Calculated properties

α-quartz SiO2(0001) with 9.7 geminal silanols per nm², etch step (*O)Si(OH)3 + HCOOH(g) → *OH + Si(OCHO)(OH)3(g) (HCOOH breaking the last Si-O back bond; once the site has reacted with 1 H2O), 1.44 nm² cell by HSE06-D3(BJ)//r2SCAN+rVV10 (remark: r2SCAN+rVV10 missed its lab check on barriers) => activation barrier relative to the adsorbed state 2.35 eV, transition state energy with respect to the separated reactants 1.58 eV, reverse activation barrier relative to the adsorbed products 1.80 eV
chlorinated m-HfO2(-111) with 9.2 Cl/nm², ligand transfer Cl* + Hhfac → hfac* + HCl, which hands hfac to a top Hf atom (originally bonded to 4 O and 3 Cl), simulation cell with a 1.31 nm² cross-section parallel to the surface by r2SCAN+rVV10 (remark: this method missed its lab check on barriers; a lower path may exist; includes the strain of a crowded layer; the saddle may be that of another motion) => activation barrier relative to the adsorbed state 1.37 eV, transition state energy with respect to the separated reactants 0.82 eV, overall barrier including desorption (largest rise from any state to a later one) 1.37 eV